Calculated properties

tin nitride in P31c; PBEsol; wavenumber of the lowest-lying optical phonon at the Brillouin zone centre (negative if imaginary): 57.73 cm-1
Al4NP2As in R3m; GFN1-xTB (tight binding); wavenumber of the lowest-lying optical phonon at the Brillouin zone centre (negative if imaginary): 45.41 cm-1